Formula; Case; Functional; Remark; Binding energy of 4 H relative to free atoms (positive = bound), in charge state +1 before and after [eV]
V_Si-4H complex near the HfO2/Si(001) interface; depth 3.1 Å in the Si, upper (001) face against HfO2, interface 1; HISS; "one site in one model; includes a wider rearrangement of the stack; the carrier is trapped on other atoms nearby; its depth differs with its charge; not checked against measurements"; 11.69